DFT results

formula & system & theory & remark & result \\
\hline
hydroxylated w-ZnO(0001) with 5.6 bridging OH nm⁻² & reaction MoCl5 → MoCl4* + Cl* at a full inhibitor layer of (dimethylamino)trimethylsilane (bound by SiMe3(NMe2) + H* → SiC3H9* + C2H7N; 2.8 per nm²), A = 1.44 nm² per cell & r2SCAN+rVV10 & the polar slab has an unscreened field & net Bader charge of the reacting Zn atom at the TS 1.29 e; net Bader charge of the reacting O atom at the TS -1.12 e; net Bader charge of the reacting Mo atom at the TS 2.14 e; net Bader charge of the reacting Cl atom at the TS -0.55 e \\
bare Rh(111) & reaction Hf(NMe2)4 → C8H23HfN4* + H* (by C-H scission; Hf(NMe2)4 = tetrakis(dimethylamido)hafnium), 0.99 nm² cell & RPBE//r2SCAN+rVV10 & r2SCAN+rVV10 missed its lab check on barriers; crowded by its periodic images; its electronic state is in doubt; r2SCAN+rVV10's magnetism here may be an artefact & activation barrier from the adsorbed state 0.55 eV; transition-state energy relative to the separated reactants 0.87 eV \\
a-HfO$_2$ surface covered with fluorine at 6.7 atoms/nm² & reaction HfCl4 → HfCl4* (between the inhibitors) at a full inhibitor layer of aniline (bound by aniline → aniline*; 3.3 per nm²), less one molecule per cell,, A = 1.19 nm² per cell & rev-vdW-DF2//r2SCAN+rVV10 & not checked against measurements; a lower path may exist; one patch of a glass that a learned potential made; the slab has a lower form; the top may be a constrained point on the way into the layer & transition-state energy relative to the separated reactants -0.51 eV; activation barrier from the adsorbed state 0.51 eV \\
bare cubic TaN(100), distorted & reaction [C2H3O2]* + Ta(NMe2)5 → NMe2* + [C2H3O2]Ta(NMe2)4* (Ta(NMe2)5 = pentakis(dimethylamido)tantalum) at a full inhibitor layer of acetic acid (bound by AcOH → C2H3O2* + ½ H2; 5.2 per nm²), surface cell area 1.54 nm², p = 10 Pa & transition-state theory on r2SCAN+rVV10 & not checked against measurements; a structure isn't fully relaxed; from a constrained structure, not a true saddle; its electronic state is in doubt; the ideal slab's distortion is peculiar to this cell; with estimated vibrations & Arrhenius activation energy of the reaction from the adsorbed state at 250 °C 4.00 eV; log10(A / s⁻¹) for the reaction from the adsorbed state at 250 °C 10.2; log10 of the first-order rate constant for reaction of the adsorbed species, in s⁻¹, at 250 °C -28.3 \\
clean TiN(100) & reaction MoCl5 → MoCl4* + Cl* at a full inhibitor layer of methanesulfonic acid (bound by MeSO3H → CH3SO3* + ½ H2; 5.6 per nm²), A = 1.78 nm² per cell & r2SCAN+rVV10 & not checked against measurements; from a constrained structure, not a true saddle; the adsorbed precursor is ionized, so this holds only at about one per cell & activation barrier from the adsorbed state 4.70 eV \\
bare Ru(0001) & RuO4 adsorbed on a full inhibitor layer of 1-hexyne (bound by BuCCH → C6H9* + ½ H2; 6.3 per nm²), 1.57 nm² cell, gas at 10 Pa & transition-state theory on optB88-vdW//r2SCAN+rVV10 & not checked against measurements; its electronic state is in doubt; the adsorbed precursor is ionized, so this holds only at about one per cell; with estimated vibrations & common logarithm of the fraction of sites occupied by the intact molecule at equilibrium at 250 °C, disregarding reactions -3.8 \\
hydroxylated rutile SnO2(110), with 4.7 terminal OH and 4.7 bridging OH per nm² & reaction O-H* + HfCl4 → O-HfCl3* + HCl at a full inhibitor layer of (dimethylamino)trimethylsilane (bound by SiMe3(NMe2) + H* → SiC3H9* + C2H7N; 2.3 per nm²), 1.29 nm² cell & HSE06-D3(BJ)//r2SCAN+rVV10 & not checked against measurements; sensitive to the slab's thickness & reaction energy to the fully separated products, referenced to the separated reactants 0.11 eV \\
disordered RuO$_2$/Ru(0001) with 3.8 OH nm⁻², a stand-in for ruthenium's native oxide & reaction Mo(NtBu)2(NMe2)2 → Mo(NtBu)2(NMe2)* + NMe2* (Mo(NtBu)2(NMe2)2 = bis(tert-butylimido)bis(dimethylamido)molybdenum), A = 1.57 nm² per cell & r2SCAN+rVV10 & not checked against measurements; a structure isn't fully relaxed; one patch of a glass that a learned potential made & energy of the adsorbed products relative to the separated reactants, with surface annealing -3.14 eV \\